Formula, Symmetry, experiment, Method, Result
strontium gold arsenide (Sr2Au3As), "Fmmm, #69", -, DFT (PBEsol), magnetic moment 0.00 μB/atom
(310) cubic antiperovskite Mn3InN surface, -, -, r2SCAN meta-GGA, workfunction 3.97 eV
monoclinic Ga2S3, -, -, strained cells' stresses (r2SCAN), longitudinal elastic constant c_l (input to AMSET) 73 GPa
Li2CuSn2, I41/amd, -, "r2SCAN+rVV10, from the Fermi surface", mean intraband plasma frequency 5.16 eV
1T-GeS2, "P-3m1, #164", "GeS2 (orthorhombic, Fdd2): density 3.01 g/cm³ (298 K); GeS2 (phase not stated): cohesive energy 3.63 eV per atom (heats of formation)", r2SCAN+rVV10, calculated density 3.82 g/cm^3; decomposition energy (negative if stable) 114 meV per atom; E_coh per atom 3.69 eV atom⁻¹
Sc5As4Te, "Immm, #71", -, r2SCAN meta-GGA, volume per atom 21.5 Å³ per atom
ThSiO4, I41/amd, -, BSE on r2SCAN, oxygen K-edge XANES linear dichroic signal 0.861 Mb; BSE depth of the lowest-energy O K-edge XAS peak below the CBM 1.4 eV
Cu2ZnSiTe4, "I-4, #82", -, r2SCAN+rVV10, volume per atom 26.2 Å³ per atom